Calculated properties

Compound; Space group; Case; Theory; Density of states within about 0.4 eV of the Fermi level [states/eV per atom]
Sc2Pd2Ag; P4/mbm; neutral B interstitial, 30-atom cell; r2SCAN+SOC; 0.576
monoclinic ordered Ta0.5Nb0.5P; Pm, no. 6; -; DFT (LDA); 0.495